Calculated properties

Within r2SCAN, melilite-type Y₂Be₂GeO₇ is found to have a mean on site force constant (Y) of 214 N/m, a mean on site force constant (Be) of 280 N/m, a mean on site force constant (Ge) of 641 N/m and a mean on site force constant (O) of 265 N/m.
Within r2SCAN, Y₃AuS₆ (space group P1̄) (for T = 300 K) is found to have a frequency below which heat is carried in 100 nm grains (50%) of 60 cm-1 and a frequency below which heat is carried in 100 nm grains (90%) of 139 cm-1.
Cs3MnBr5 (space group I4/mcm) was studied in r2SCAN+U+rVV10 (remark: without LO-TO splitting), where its top optical phonon equals 238 cm⁻¹.
InHfTaO6 (space group P-31c) (at 300 K) was studied in r2SCAN, where its median free path (heat carriers) equals 78 nm, its median speed (heat carriers) equals 2.7 km/s and its median lifetime (heat carriers) equals 19 ps.